Cd3Mg2ZnTe6 (space group P31m) by DFT-PBEsol => polycrystalline P-wave velocity 3.387 km/s, polycrystalline shear wave velocity 1.639 km/s, Debye temperature from elastic constants 171.2 K
Al2Ga3BN6 (space group P3m1) by DFT-PBEsol => polycrystalline P-wave velocity 8.805 km/s, polycrystalline shear wave velocity 5.083 km/s, Debye temperature from elastic constants 779.6 K
K2NaN9 (space group C2/m) by DFT-PBEsol => polycrystalline P-wave velocity 3.910 km/s, polycrystalline shear wave velocity 1.664 km/s, Debye temperature from elastic constants 213.5 K
B1 titanium carbide by MACE-MPA-0 (machine-learned potential) => polycrystalline P-wave velocity 10.57 km/s, polycrystalline shear wave velocity 6.458 km/s, Debye temperature from elastic constants 980.2 K; vs experiment: longitudinal speed of sound 10.09 km/s (ceramic, 96% dense, pulse-echo ultrasonic), transverse speed of sound 6.1 km/s (ceramic, 96% dense, pulse-echo ultrasonic), Debye temperature 841 K